Computed values

Calculations on dissolved Ga in Ti5Si3 in P63/mcm (rich limits set by the pure elements or spontaneous vacancies, ignoring other compounds) with DFT (r2SCAN) (remark: this method missed its lab check; this route is in doubt) yield an equilibrium activation energy for diffusion by the Ti vacancy mechanism, relative to its most stable site (Ti-rich limit) of 8.30 eV and an equilibrium activation energy Q for diffusion via Ti vacancies in the Si-rich limit, measured from its lowest-energy site of 3.82 eV.

Calculations on dissolved Re in titanium monosilicide in Pnma (Δμ_i ≤ 0 and vacancy E_f ≥ 0 as the only bounds on the rich limits, no limits from other compounds) with DFT (r2SCAN) (remark: this method missed its lab check) yield an equilibrium activation energy for diffusion by the Ti vacancy mechanism, relative to its most stable site (Ti-rich limit) of 7.52 eV and an equilibrium activation energy Q for diffusion via Ti vacancies in the Si-rich limit, measured from its lowest-energy site of 4.91 eV.